Simulation summary

Within r2SCAN+rVV10, Pb2CuO2IBr (#8) is found to have an absolute local spin moment on Cu including SOC of 0.53 μB. UNi4Al (#216) was studied in r2SCAN meta-GGA, where its absolute local spin moment on U including SOC equals 1.17 μB, its absolute local spin moment on Ni including SOC equals 0.30 μB and its spin contribution to the total magnetic moment with SOC equals 0.26 μB per formula unit. Within r2SCAN+U, Fr2LiCr3F12 (#166) is found to have an absolute local spin moment on Cr including SOC of 2.37 μB and a spin contribution to the total magnetic moment with SOC of 9.00 μB per formula unit. Sr2CuO2IBr (I4mm) was studied in r2SCAN+rVV10, where its absolute local spin moment on Cu including SOC equals 0.50 μB. PuBr2F4 (#2) was studied in r2SCAN+rVV10, where its absolute local spin moment on Pu including SOC equals 3.52 μB and its spin contribution to the total magnetic moment with SOC equals 3.87 μB per formula unit. Sc4In3Sn (Pmma) was studied in r2SCAN meta-GGA, where its absolute local spin moment on Sc including SOC equals 0.46 μB and its spin contribution to the total magnetic moment with SOC equals 2.46 μB per formula unit. Within r2SCAN meta-GGA, BaFeAm2S5 (#140) is found to have an absolute local spin moment on Fe including SOC of 3.42 μB, an absolute local spin moment on Am including SOC of 5.80 μB, an absolute local spin moment on S including SOC of 0.15 μB and a spin contribution to the total magnetic moment with SOC of 7.70 μB per formula unit. Ba3Mn2WO9 (#164) was studied in r2SCAN+U, where its absolute local spin moment on Mn including SOC equals 3.54 μB and its spin contribution to the total magnetic moment with SOC equals 8.00 μB per formula unit. Within r2SCAN+U, AlTaVO6 (#102) is found to have an absolute local spin moment on V including SOC of 0.82 μB. Within r2SCAN+rVV10, Fr2NpO2Br4 (#14) is found to have an absolute local spin moment on Np including SOC of 0.76 μB. WFe5Pt6 (Cmmm) was studied in r2SCAN meta-GGA, where its absolute local spin moment on W including SOC equals 0.58 μB, its absolute local spin moment on Pt including SOC equals 0.25 μB and its spin contribution to the total magnetic moment with SOC equals 16.11 μB per formula unit. Nb4W3Mn (#123) was studied in r2SCAN meta-GGA, where its absolute local spin moment on Mn including SOC equals 2.61 μB. Within r2SCAN+rVV10, Rb2PuBr6 (#225) is found to have an absolute local spin moment on Pu including SOC of 3.80 μB. Hf2MoMn3 (R-3m) was studied in r2SCAN meta-GGA, where its absolute local spin moment on Hf including SOC equals 0.47 μB, its absolute local spin moment on Mo including SOC equals 0.63 μB, its absolute local spin moment on Mn including SOC equals 2.17 μB and its spin contribution to the total magnetic moment with SOC equals 3.98 μB per formula unit. Within r2SCAN+U, Li2FeWO6 (P1) is found to have an absolute local spin moment on Fe including SOC of 3.34 μB. Cs2NbIBr5 (#107) was studied in r2SCAN+rVV10, where its absolute local spin moment on Nb including SOC equals 0.69 μB and its spin contribution to the total magnetic moment with SOC equals 1.00 μB per formula unit.